First-principles data

gaseous CoBr3, name: cobalt tribromide
functional: B2GP-PLYP-D3(BJ)//ωB97X-D3(BJ)
remark: the triplet is spin-contaminated, so the true gap may differ much
electronic energy of the triplet relative to the quintet: 0.51 eV

amorphous oxide of In and Ga in the atomic ratio 3:1, O atom (bonded to 3 In; 2.90 Å from the defect) at an O vacancy holding two H (charge +2; as one H on metal and a hydroxyl; the missing O was bonded to 1 In and 2 Ga; nearest metals In at 1.8 Å, Ga at 1.8 Å, Ga at 2.7 Å, Ga at 2.9 Å and Ga at 3.5 Å)
functional: HSE06 on r2SCAN geometries
remark: such values missed their lab check; a learned potential made the glass
quadrupole coupling C_Q of ¹⁷O: -3.08 MHz